DFT results

According to ωB97X-D3(BJ), gaseous CoOCl⁻ (quartet, anion of: chlorooxocobalt) has a zero-point energy of 0.092 eV.
According to ωB97X-D3(BJ), gaseous MoO3 (name: molybdenum trioxide) has a zero-point energy of 0.250 eV.
At the ωB97X-D3(BJ) level, gaseous CuCp(NMe3)⁺ (doublet, cation of: (cyclopentadienyl)(trimethylamine)copper) shows a zero-point energy of 5.616 eV.
According to ωB97X-D3(BJ), gaseous Fe(OH) (name: hydroxoiron) (remark: a ground state's spin is unsure) has a zero-point energy of 0.311 eV.
According to ωB97X-D3(BJ), gaseous SnCl3(O2CH) (name: trichloro(formato)tin) has a zero-point energy of 0.764 eV, a lowest harmonic wavenumber of 65 cm-1 and a highest harmonic wavenumber of 3149 cm-1.
At the ωB97X-D3(BJ) level, gaseous LiI⁺ (doublet, cation of: lithium iodide) shows a zero-point energy of 0.021 eV and a harmonic wavenumber of 345 cm-1.
According to ωB97X-D3(BJ), gaseous Sc(MeCp)3⁻ (doublet, anion of: tris(methylcyclopentadienyl)scandium) has a zero-point energy of 9.105 eV.
At the ωB97X-D3(BJ) level, gaseous OsCl3⁻ (quintet, anion of: osmium trichloride) shows a zero-point energy of 0.066 eV.